Q: What does r2SCAN give for NbRb2I6 in Fm-3m, cubic?
A: The volume per atom is 42.2 Å3/atom.

Task: estimate the r2SCAN result for a (010)-oriented surface of Zn2Ir3Y3Mg in Amm2, orthorhombic (12.2 Å thick film).
Answer: WF 2.95 eV

Q: What does HSE06 give for ScIn4N5 in Cm?
A: The volume per atom is 15.2 Å3/atom.

Q: What does SOGGA11 give for a neutral Ti vacancy (5-fold site) in BaTi4O6 in P4/mmm (33-atom cell)?
A: The average DOS within approximately ±0.4 eV of the Fermi level is 0.388 states/eV per atom.

Task: estimate the PBEsol result for Ca2SiTeSe3 in Amm2, orthorhombic.
Answer: Hill-averaged shear modulus G_H 23.52 GPa, Hill-averaged Young's modulus 58.87 GPa, polycrystalline Poisson's ratio ν (Hill average) 0.251, aggregate compressional wave velocity V_P 4.171 km s⁻¹, isotropic aggregate V_S 2.404 km s⁻¹ and Θ_D (elastic) 263.1 K

Task: estimate the LDA result for neutral interstitial O (O(i)) in Ag4SrGe2 in P2/m, monoclinic (28-atom simulation cell).
Answer: average DOS within approximately ±0.4 eV of the Fermi level 0.341 states/eV per atom

Task: estimate the r2SCAN result for Pb substituting for In in In2V2O7 in C2/m (25% Pb).
Answer: net spin magnetic moment per cell 3 μB and largest on-site spin moment 1.152 μB

Task: estimate the HSE06 result for the neutral N vacancy (VN) in filled β-Mn-type Ni2Mo3N (supercell size: 24 atoms, reference: pure elements) (remark: doubtful: it includes the strain energy of another functional's geometry).
Answer: formation energy E_f 2.52 eV

Task: estimate the r2SCAN+D3(BJ) result for AlPdSrBa in R3m, rhombohedral.
Answer: formation energy -0.43 eV per atom

Q: What does PET-OMat-S (machine-learned potential) give for Cr substituting for Ti (site 1 of 2) in Ti4NbC3N2 in R-3m (1 in 16)?
A: The substitution energy is 2.55 eV.

Q: What does DD-RSH-CAM give for the neutral P vacancy (VP) in ordered AlP0.25As0.75 in Pm, monoclinic (32-atom simulation cell) (remark: doubtful)?
A: The net spin magnetic moment per cell is 0.250 μB and the largest on-site spin moment is 0.027 μB.

Q: What does HSE06 give for neutral interstitial O (O(i)) in Hf3ScN2 in P-3m1, trigonal (supercell size: 36 atoms, reference: pure elements) (remark: doubtful: it includes the strain energy of another functional's geometry)?
A: The formation energy E_f is -4.95 eV.